First-principles data

With r2SCAN+U, we obtain for the (001) surface of CoV₂O₁₀P₂ in #14 (outermost layer O, subsurface a half-occupied layer of P and 2 O, from the bulk band edges) an electron affinity of 5.3 eV. Calculations on the (110) surface of ZnGaON in Pca21 (ending in GaN over ZnO, from the bulk band edges) with DFT (r2SCAN) yield an electron affinity of 4.4 eV.